According to revTPSS, Ga5P2AsSb2 (space group I-4m2) has a calculated band gap of 0.38 eV.
According to PET-OMat-S (machine-learned potential), NbW5Mo (space group Fmm2) (+2% biaxial strain in the (010) plane, other dimensions held) has an energy relative to the unstrained cell of 23.63 meV/atom and a mean in-plane stress, positive in tension of 11.04 GPa.
At the RS-DDH level, hcp argon shows a calculated band gap of 14.07 eV. In experiments on Ar (solid), the band gap is 14.2 eV (between occupied and unoccupied single-particle bands).
At the HLE17 level, alpha-Fe2O3 (space group R-3c) (at 5 GPa) (remark: doubtful: the result may owe much to the strain of another method's geometry) shows a density of states within about 0.2 eV of the Fermi level of 0.462 states/eV per atom, a spin polarisation near the Fermi level of 0.31 % and a largest spin moment on one atom of 4.028 μB. In the lab, Fe2O3 (hematite, R-3c) at ambient pressure shows an ordered moment of 4.9 μB (for Fe, bulk).